BaSnZnSb2 (barium tin zinc antimonide) (Cc, no. 9), neutral Sn-on-Zn antisite defect, 30-atom cell, from the pure elements by PBEsol → defect formation energy 0.64 eV
ordered In0.375Ga0.625P0.875As0.125 (Pmm2, no. 25), neutral In-on-P antisite defect (site 1 of 7), 32-atom cell, from the pure elements by OFR2 (remark: doubtful: it includes the strain energy of another functional's geometry) → defect formation energy 2.53 eV
CsGaBiH (cesium gallium bismuth hydride) (P3m1, no. 156), neutral H interstitial, 36-atom cell, from the pure elements by r2SCAN (remark: doubtful) → defect formation energy 0.78 eV
MgPtPdAu intermetallic (Pmmm, no. 47), neutral Pd-on-Pt antisite defect, 32-atom cell, from the pure elements by rev-vdW-DF2 (remark: doubtful: it includes the strain energy of another functional's geometry) → defect formation energy 0.02 eV
NbPd14Au intermetallic (P4/mmm, no. 123), neutral Pd monovacancy (site 1 of 5), 32-atom cell, from the pure elements by HSE06 (remark: doubtful: it includes the strain energy of another functional's geometry) → defect formation energy 1.78 eV
HfTi5N6 (hafnium titanium nitride) (P4/mmm, no. 123), neutral N monovacancy (site 3 of 4), 48-atom cell, from the pure elements by PET-MAD-S 1.6 (machine-learned potential) → defect formation energy 2.63 eV
Hf2TiSi2 (P4/mbm), neutral Si vacancy, 30-atom cell, from the pure elements by HSE06 (remark: doubtful: it includes the strain energy of another functional's geometry) → defect formation energy 3.81 eV
PtAu4 intermetallic (I4/m, no. 87), neutral Pt interstitial, 30-atom cell, Pt-rich by r²SCAN+rVV10 → defect formation energy 3.89 eV